{"compound": "gas-phase reaction Sn(NMe2)3 → Sn(NMe2)2 + NMe2", "method": "PBE0-D3(BJ)", "remark": "not checked against measurements", "DH_298 (bond dissociation enthalpy) [kJ/mol]": 82.8, "reaction entropy at 298 K and 1 bar [J/(mol K)]": 179}
{"compound": "gaseous Ru(hfac)2(CO)2", "system": "hfac: hexafluoroacetylacetonate", "method": "PBE0-D3(BJ)", "static dipole moment [D]": 0.66, "highest occupied molecular orbital energy [eV]": -7.80, "calculated HOMO-LUMO gap (E_LUMO − E_HOMO) [eV]": 4.73, "zero-point energy [kJ/mol]": 405.6, "S⦵ at 298 K [J/(mol K)]": 782}